Computed values

[hybrid DFT (HSE06)] Co₂NiCu [I4̄m2], (100) surface, 7.0 Å thick film: calculated VBM–CBM gap = 0.00 eV
[HSEsol] La2Te3 [Fddd]: calculated VBM–CBM gap = 1.66 eV; vs measured: La2Te3 (I-43d): band gap 1.4 eV
[hybrid DFT (HSE06)] HfNbTa₂C₄ [P1̄]: calculated VBM–CBM gap = 0.00 eV
[GW (G0W0@HSE06)] Li₆Sn₂SiF₁₈ [P3]: calculated VBM–CBM gap = 11.27 eV
[r2SCAN+rVV10+SOC] WTi₂SiC₄ [P3m1]: calculated VBM–CBM gap = 0.00 eV
[hybrid DFT (HSE06)] ordered Ta₀.₅Nb₀.₅W₀.₅Mo₁.₅ [P2₁/m]: calculated VBM–CBM gap = 0.00 eV
[DFT (r2SCAN)] MgTi₅Ni₆ [Immm]: calculated VBM–CBM gap = 0.00 eV
[HISS] Ta₅Mo₄Pt [P4/mmm], (101) surface, 6.3 Å thick film: calculated VBM–CBM gap = 0.00 eV
[hybrid DFT (HSE06)] LaNi₂In [P6₃/mmc]: calculated VBM–CBM gap = 0.00 eV
[DFT (PBEsol)] Mg₃Ru [I4/mmm]: calculated VBM–CBM gap = 0.00 eV
[HISS] Ni₂SnSb, (010) thin film, ~10 Å thick, indexed on the ordered crystal's axes, outermost Sn replaced by Ge: calculated VBM–CBM gap = 0.00 eV
[hybrid DFT (HSE06)] Nb5Ga3 [I4/mcm]: calculated VBM–CBM gap = 0.00 eV; vs measured: band gap 0 eV (tetragonal, a metal, no gap)
[GW (G0W0@r2SCAN)] Al₃As₂Sb [P6₃mc], (101̄0) surface, 3.6 Å thick film: calculated VBM–CBM gap = 3.44 eV
[hybrid DFT (HSE06)] ScHfSn [P4/nmm], (100) surface, 10.5 Å thick film: calculated VBM–CBM gap = 0.00 eV
[N12-SX] hexagonal YH3O3 [P63/m], (0001) surface, 8.7 Å film: calculated VBM–CBM gap = 5.27 eV
[mTASK] Ag₂SO₃ [P2₁/c], (001) surface, 14.1 Å thick film: calculated VBM–CBM gap = 3.45 eV; vs measured: bulk Ag2SO3 (P21/c): optical gap 3.31 eV (powder, UV-vis diffuse reflectance)
[MS-PBEl] Ag2Cu3 [R-3m], (0001) surface, 10.7 Å film: calculated VBM–CBM gap = 0.00 eV
[DFT (PBEsol)] MgCuP [F4̄3m], (110) surface, 10.2 Å thick film: calculated VBM–CBM gap = 0.20 eV
[DFT (PBEsol)] Pb₄SnSe₂Te₃ [I4mm], (100) surface, 6.7 Å thick film (remark: doubtful: the gap is so narrow that the bands may be crossed or inverted): calculated VBM–CBM gap = 0.03 eV
[hybrid DFT (HSE06)] ordered Ag₂Te₀.₅Se₂.₅ [I4/m]: calculated VBM–CBM gap = 0.00 eV
[hybrid DFT (HSE06)] EuC₂ [I4/mmm], (100) surface, 3.8 Å thick film (remark: doubtful): calculated VBM–CBM gap = 0.89 eV
[r2SCAN+D3(BJ)] AsSe₂ [C2/m], 2D slab, 1-layer slab: calculated VBM–CBM gap = 1.07 eV
[DFT (r2SCAN)] CdSnO2 [P21/m], (110) surface, 8.3 Å film: calculated VBM–CBM gap = 1.49 eV
[HISS] BaMgAsF, (100) thin film, ~11 Å thick, indexed on the ordered crystal's axes, outermost As replaced by P: calculated VBM–CBM gap = 2.16 eV